HSE06 predicts that GaIn₃Sb₄ in P-43m, no. 215 has a net magnetic moment of 0.00 μB per atom.